SnZnSe2 [P6_3mc, No. 186] | rVV10 | V/N 29 A^3/atom
Zr2CoNi [P2_1/m, No. 11], at 8 GPa | DFT (r2SCAN) | lowest optical-branch frequency at the BZ center (negative for an imaginary mode) 98.33 cm⁻¹
Ag2ScBO4 [I-4, No. 82] | DD-r²SCANH+SOC | calculated band gap E_g 3.1 eV
MgTi2C [R-3m, No. 166] | hybrid DFT (HSE06) | V/N 15 A^3/atom